UH₂O₄ (space group Cmce), neutral U vacancy (V(U)), 56-atom cell by HISS → theoretical maximum gap around the Fermi energy 4.697 eV, theoretical E_gap (HOMO-LUMO) 4.697 eV
GdCuO₂ (space group P6₃/mmc), Ce incorporated on the Gd sublattice (Ce(Gd)), 1 in 8 by HSE06 hybrid DFT (remark: doubtful) → theoretical maximum gap around the Fermi energy 2.119 eV, theoretical E_gap (HOMO-LUMO) 2.119 eV, total magnetization of the cell 50 μ_B